crystal; system; functional; remark; kB T² d ln k/dT for the reaction from the adsorbed state at 250 °C [eV]; log10 of the rate constant from the adsorbed state in s⁻¹ at 250 °C; log10 of the reverse rate constant in s⁻¹ at 250 °C; lg of the reactive collision probability at the surface at 250 °C
methylated amorphous SiO₂ with 2.8 Si-CH₃/nm² and 1.4 OH/nm² (model of SiOCH); "reaction [C4H11O3Si]* + Ru(tmm)(CO)3 → [C4H11O3Si]Ru(tmm)(CO)2* + CO (Ru(tmm)(CO)3 = tricarbonyl(trimethylenemethane)ruthenium) at a full inhibitor layer of butyltrihydroxysilane (bound by Si(nBu)(OH)3 → SiC4H11O3* + H*; 2.8 per nm²), 1.45 nm² cell, gas at 10 Pa"; transition-state theory on rev-vdW-DF2//r²SCAN+rVV10; "not checked against measurements; an unconfirmed saddle; one patch of a glass that a learned potential made; the slab may have a lower form; with estimated vibrations"; 1.86; -4.9; 8.3; -18.3